Simulation summary

Calculations on S replacing Sb (8-fold site) in ZnSnBaSb₂ (Cc) (1 out of 12) with PBEsol (remark: doubtful) yield a density of states within about 0.4 eV of the Fermi level of 0.232 states/eV per atom.
With r2SCAN, we obtain for NiLaSb₂ (P4/nmm) a density of states within about 0.4 eV of the Fermi level of 0.582 states/eV per atom.
With LDA, we obtain for Ba2ScN4 (I4/mmm) a density of states within about 0.4 eV of the Fermi level of 1.018 states/eV per atom.
With EV93, we obtain for Ta₂CoMnCa₄O₁₂ (P1̄) a density of states within about 0.4 eV of the Fermi level of 0.193 states/eV per atom, a spin polarisation near the Fermi level of -32.51 % and a largest spin moment on one atom of 2.915 μB.
Calculations on Tl₃Dy (Pm3̄m) with HSE12s (remark: doubtful: the cells may be in different spin or electronic states, so their differences needn't come from the stated change) yield a density of states within about 0.4 eV of the Fermi level of 0.938 states/eV per atom, a spin polarisation near the Fermi level of -53.06 % and a largest spin moment on one atom of 4.265 μB.
With HSE06, we obtain for a neutral vacant Y site (14-fold site) in GaRu₄Y₅ (P4/mmm) (supercell of 40 atoms) (remark: doubtful: a label or description may not fit the structure that was computed) a density of states within about 0.4 eV of the Fermi level of 0.488 states/eV per atom.
With HSE06, we obtain for Ni substituting for Co (site 1 of 2) in RuCo2CuAl4 (P4/mmm) (1 in 8) a density of states within about 0.4 eV of the Fermi level of 0.191 states/eV per atom.
Calculations on neutral Pt on the Ir site (next to 8 Al and 2 Cu) in Al₈CuPtIr₂ (P422) (supercell of 24 atoms) with r2SCAN yield a density of states within about 0.4 eV of the Fermi level of 0.392 states/eV per atom.
Calculations on vanadium replacing Mo (11-fold site) in Al₈Mo₃ (C2/m) (1 out of 9) with PBEsol yield a density of states within about 0.4 eV of the Fermi level of 0.314 states/eV per atom.
With PBEsol, we obtain for Sn substituting for Ti (5-fold site) in Ti4N3 (Cmmm) (1 in 16) a density of states within about 0.4 eV of the Fermi level of 0.501 states/eV per atom.
With MS-PBEl, we obtain for Bi replacing In in InHf₃N₂ (P6₃/mmc) (1 out of 6) a density of states within about 0.4 eV of the Fermi level of 0.333 states/eV per atom.
Calculations on neutral Ge on the Rh site in IrRhSrGe₂ (I4̄m2) (supercell of 25 atoms) with HSE06 yield a density of states within about 0.4 eV of the Fermi level of 0.293 states/eV per atom.
Calculations on Pt₂Y₇Se₂ (Imm2) with r2SCAN yield a density of states within about 0.4 eV of the Fermi level of 0.747 states/eV per atom.
Calculations on W replacing Ti (site 5 of 5) in Ti₅ZrHf₂N₈ (R3m) (with 20% tungsten) with PBEsol yield a density of states within about 0.4 eV of the Fermi level of 0.395 states/eV per atom.
With LDA, we obtain for Sn₃Bi₂As₆ (Cm) a density of states within about 0.4 eV of the Fermi level of 0.290 states/eV per atom.
With HISS, we obtain for a neutral vacant Sn site (5-fold site) in Sn₃GaPd₄Y₂ (P4̄m2) (supercell of 30 atoms) a density of states within about 0.4 eV of the Fermi level of 0.411 states/eV per atom.
Calculations on AlInAsSb (Pmmn) with rVV10 yield a density of states within about 0.4 eV of the Fermi level of 0.399 states/eV per atom.
With PBEsol, we obtain for Al substituting for Zn (site 2 of 2) in MgRh5Zn4 (P4/mmm) (1 in 16) (remark: doubtful: the average over energy may be far from the value at the Fermi level itself, and can even change the other way) a density of states within about 0.4 eV of the Fermi level of 0.798 states/eV per atom.
Calculations on a neutral Ti vacancy (site 1 of 3) in Ti4CoCu3 (I4mm) (32-atom cell) with r2SCAN+rVV10 yield a density of states within about 0.4 eV of the Fermi level of 0.917 states/eV per atom.
With AM05, we obtain for a neutral vacant Al site (site 4 of 6) in Al₆Cu₂CoRu (P3m1) (supercell of 40 atoms) a density of states within about 0.4 eV of the Fermi level of 0.411 states/eV per atom.
Calculations on Cd replacing Cu (next to 3 Al, 3 Co, 1 Cu and 4 Hf) in Al₂Cu₃CoHf₂ (P3m1) (1 out of 12) with PBEsol yield a density of states within about 0.4 eV of the Fermi level of 0.497 states/eV per atom.
With PBEsol, we obtain for Ni substituting for Ag in AgMnSnSe4 (Imma) (1 in 4) (remark: doubtful) a density of states within about 0.4 eV of the Fermi level of 0.476 states/eV per atom, a spin polarisation near the Fermi level of 0.98 %, a net spin moment of the cell of 10.39 μB and a largest spin moment on one atom of 3.073 μB.
With r2SCAN, we obtain for Ni substituting for Ti in MgTi2O4 (Fd-3m) (25% Ni) (remark: doubtful) a density of states within about 0.4 eV of the Fermi level of 0.263 states/eV per atom, a spin polarisation near the Fermi level of 70.30 % and a net spin moment of the cell of 4 μB.
With r2SCAN+rVV10, we obtain for CoPdGe4 (R-3m) a density of states within about 0.4 eV of the Fermi level of 0.339 states/eV per atom.